Simulation summary

DFT (r2SCAN) predicts that AlPS<sub>2</sub> (space group P2/c, No. 13) has a ΔH<sub>f</sub> of -0.43 eV atom⁻¹.
hybrid DFT (HSE06) predicts that the Mn-Ru-Ga compound MnRu<sub>3</sub>Ga<sub>4</sub> (space group P4/mmm, No. 123) has a calculated energy band gap of 0.00 eV.
PET-OMat-S+D3(BJ) (machine-learned potential) predicts that YSeCl (space group Pmmn, No. 59) has a ΔH<sub>f</sub> of -2.22 eV atom⁻¹.
DFT (PBEsol) predicts that Ba<sub>2</sub>Ru<sub>3</sub>O<sub>8</sub> (barium ruthenium oxide) (space group C2/m, No. 12) has a ΔH<sub>f</sub> of -1.67 eV atom⁻¹.
DFT (PBEsol) predicts that the Pd-In-Bi compound Pd<sub>2</sub>In<sub>3</sub>Bi (space group Fmm2, No. 42) has a ΔH<sub>f</sub> of -0.37 eV atom⁻¹.
DFT (r2SCAN) gives MgInAlTe4 (space group I-4) a bulk modulus of 27 GPa.
SG4 gives Li<sub>10</sub>Zn<sub>4</sub>O<sub>9</sub> (lithium zinc oxide) (space group P4<sub>2</sub>/nmc, No. 137) a hole conductivity effective mass (directional harmonic mean) of 1.793 m₀.
optB86b-vdW gives the Mo-Fe-Ga compound MoFeGa (space group Imm2, No. 44) (FM configuration) a near-Fermi-level density of states (DOS, window half-width ≈ 0.4 eV) of 0.734 states/eV per atom and a max. atomic spin moment m<sub>s</sub> of 0.000 μB.
DFT (PBEsol) predicts that the Li-Hf-Rh-Pb compound LiHfRhPb (space group F-43m, No. 216) has a Poisson's ratio (Voigt–Reuss–Hill average) of 0.305, a longitudinal wave speed c<sub>L</sub> in a polycrystal of 4.128 km s⁻¹, an aggregate shear-wave velocity V<sub>S</sub> of 2.185 km s⁻¹ and a Debye temperature (elastic) of 283.6 K.
hybrid DFT (HSE06) gives Hg<sub>5</sub>ZnSe<sub>5</sub>Te (space group P3, No. 143) (under biaxial strain of +3% in the (0001) plane) a calculated smallest valence-to-conduction band gap at the same k-point of 0.194 eV.
DFT (r2SCAN) predicts that the Cr-Mo-Ir compound CrMoIr<sub>2</sub> (space group P2/m, No. 10) (in the unit cell of CrFeIr<sub>2</sub>) has a 589 nm reflectivity of 60.43 %, an index of refraction at 589 nm of 5.140, an extinction coefficient k at 589 nm of 3.775, an index of refraction at 193 nm of 1.389 and an extinction coefficient k at 193 nm of 3.095.
DD-PBE0+SOC gives C<sub>5</sub>F<sub>2</sub>BrI<sub>2</sub>N (space group P2<sub>1</sub>/c, No. 14) a calculated energy band gap of 4.89 eV.
DFT (PBEsol) gives Na<sub>2</sub>ThAs<sub>2</sub> (sodium thorium arsenide) (space group P-3m1, No. 164) (in the unit cell of Na<sub>2</sub>ThP<sub>2</sub>) a bulk modulus of 65 GPa.
MACE-MPA-0 (machine-learned potential) gives InAl<sub>2</sub>B<sub>2</sub>Sb<sub>4</sub>P (space group Imm2, No. 44) a V/N of 24.0 Å³ per atom.
DFT (r2SCAN) predicts that B2 MnPd (space group Pm-3m, No. 221) (under biaxial strain of -2.4% in the (001) plane) (remark: not the ground state; doubtful) has a total energy per atom referenced to zero strain of -8.430 meV/atom.
DFT (PBEsol) gives the Ru-Mn compound Ru<sub>2</sub>Mn (space group P-3m1, No. 164) (remark: not the ground state) a ΔH<sub>f</sub> of 0.28 eV atom⁻¹.